{"formula": "bare siloxane-terminated α-quartz SiO2(0001)", "case": "reaction WF6 → WF5* + F* (dissociative adsorption), 1.44 nm² supercell", "xc": "r2SCAN+rVV10", "change in zero-point energy from the adsorbed initial state to the transition state [eV]": -0.01, "ZPE(TS) − ZPE(separated reactants) [eV]": 0.00, "ZPE correction to the pre-reaction adsorption energy [eV]": 0.01}